First-principles data

formula & space group & functional & energy of formation [eV per atom] \\
\hline
sulvanite NbCu₃Te₄ & - & DFT (r2SCAN) & -0.36 \\
TaSi₁₅B₈P₈ & C2, #5 & DFT (r2SCAN) & -0.13 \\
iron titanium fluoride (FeTi₇F₂₄) & P1̄, #2 & r²SCAN+U & -3.57 \\
Ba₇B₄S₁₃ & C2/c, #15 & DFT (r2SCAN) & -1.75 \\